Computed values

When a C atom (in C2H6ClSi; bonded to 3 H and Si; one of 2 alike) of reacted SiMe2Cl2 (split into C2H6ClSi (on O) and Cl (on Hf)) on amorphous HfO$_2$ bearing 6.7 OH groups per square nanometer (surface concentration Γ = 0.84 nm⁻²) is calculated with PBEsol ΔSCF on r²SCAN+rVV10 geometries (remark: its lab check passed, but had no case like this; one small patch, and a learned potential made the glass; other products may be lower), the core-level C 1s binding energy (from the vacuum level of the adsorbate-free surface, calibrated to one measured line) is 288.81 eV.